ordered Pt₅Si₀.₅Ge₀.₅ (P1̄); DFT (r2SCAN) (remark: doubtful: the cell and its end members may not have kept one structure); excess enthalpy over a mechanical mixture of C2/m Pt₅Ge and C2/m Pt₅Si: -2.715 meV/atom